Y₂Ir₃Ga (No. 194), neutral iridium monovacancy (VIr), 36-atom supercell, referenced to the pure elements; HSE06 hybrid DFT (remark: doubtful: it includes the strain energy of another functional's geometry); formation energy: 2.44 eV
HgSbP (P3m1), (11-20) surface, 7.7 Å film; N12-SX (remark: doubtful: this k-mesh is coarse for a metal); ionization energy: 4.47 eV
Ba2LaAg6 (P6/mmm), (10-10) surface, 14.4 Å film; r2SCAN+SOC; work function: 2.87 eV
gamma-GaSe, Re substituting for Se (site 2 of 2), 1 in 14; vdW-DF-cx; net spin moment of the cell: 3 μB
Cd5STe4 (Cm), (010) surface, 6.8 Å film; r2SCAN+D4 (remark: doubtful: it includes the strain energy of another functional's geometry); surface energy: 0.38 J/m2
gamma-H4NBr (P4/nmm), sheet, 2 layers; rev-vdW-DF2; hole mass (harmonic mean over directions): 7.057 m_e
Pt₅Pd₂Zn (No. 12), neutral palladium monovacancy (VPd), 32-atom supercell; HSE06 hybrid DFT; density of states within about 0.4 eV of the Fermi level: 0.689 states/eV per atom
WMn₂Pt₉ (No. 123); PBEsol+DMFT; largest lasting moment of a d shell in the paramagnet: 4.070 μB; largest instantaneous moment of a d shell: 4.156 μB